Computed values

compound & system & theory & remark & result \\
\hline
bare Ru(0001) versus amorphous Al2O3 with 7.2 OH per nm² & initial uptake of tricarbonyl(trimethylenemethane)ruthenium after the inhibitor acetic acid (100 Pa; a full layer wherever it stays), precursor at 10 Pa & transition-state theory on r2SCAN+rVV10 (no better than guessing on published processes) & this method missed its lab check on sticking probabilities; first steps on ideal surfaces, not a film's selectivity; one patch of a glass that a learned potential made; the slab has a lower form; this approach missed its lab check on selectivity; uptake on Al2O3 is rough; uptake on Ru(0001) is rough & log10 of the ratio of the uptake rate on Ru(0001) to that on Al$_{2}$O$_{3}$ at 150 °C -8.6; log10 of the ratio of the uptake rate on Ru(0001) to that on Al$_{2}$O$_{3}$ at 250 °C -6.9; log10 of the ratio of the uptake rate on Ru(0001) to that on Al$_{2}$O$_{3}$ at 350 °C -5.7 \\
elementary step chain-C6* → 2 CCC* on RuAl(100) (Al termination) & chain-C6: a chain of bare carbon atoms & r2SCAN+rVV10//rev-vdW-DF2 & not checked against measurements & reaction energy with each species adsorbed separately 1.39 eV \\
organosilicate glass (SiCOH) with two methyl groups to three Si (modelled as Si27C18O45H54) & reaction Si-O + H2S → Si-SH + H-O of one molecule with one Si-O bond, at one 1.62 Å bond picked as typical, with the attacked Si bonded to 4 O, and the leaving O to 2 Si at an angle of 139° to the bond & r2SCAN+rVV10 & this method missed its lab check on reaction energies; the glass is a bond-switching model & ΔG of reaction at 25 °C, 1 bar per gas 1.26 eV; ΔG of reaction at 400 °C, 1 bar per gas 1.84 eV; ΔG of reaction at 900 °C, 1 bar per gas 2.57 eV \\
clean Al(111) & C atom (in C5MoO5; bonded to O and Mo; one of 5 alike) of the adsorbed product of the step Mo(CO)6 → Mo(CO)5* + CO*, areal coverage of 0.91 per square nanometer & RPBE ΔSCF on r2SCAN+rVV10 geometries & its lab check passed, but had no case like this; the product may have lower forms & binding energy E$_{b}$ of the carbon 1s level with respect to the Fermi energy after calibration to one experimental line 286.07 eV \\